AsCoNb [Pnma] | r²SCAN | mean Co spin magnetic moment including the spin polarization it induces: 0.81 Bohr magnetons
Fe4Ga11Zn [P2/m] | r²SCAN | E_f: -0.07 eV/atom
Cu2O5V [Pnnm] | r²SCAN | principal EFG component Vzz at the V site: 3.38 ×10²¹ V/m² | EFG asymmetry (V): 0.82 | magnitude of e²qQ/h at the V site: 4.25 MHz | highest V NQR frequency: 0.844 MHz
Ti6AlC4 [Cmcm] | r²SCAN | elastic modulus c44: 102 GPa | elastic modulus c55: 162 GPa | elastic modulus c66: 172 GPa